compound, functional, remark, φBn [eV], φBp [eV]
ScZn12/ZnO(10-10), r²SCAN with HSE06 band edges, this method failed its lab check, -0.40, 2.90
bcc Ta(100)/tetragonal Ba2HfS4(001) interface, r²SCAN+rVV10 with HSE06 band edges, this method failed a lab check: a barrier's change between two metals on one substrate, -1.00, 2.62
Au3Cu on 6H-SiC(000-1), r²SCAN with HSE06 band edges, this method failed its lab check, 1.29, 1.62
Ni3B/4H-SiC(0001), r²SCAN with HSE06 band edges, this method failed its lab check, 1.24, 1.89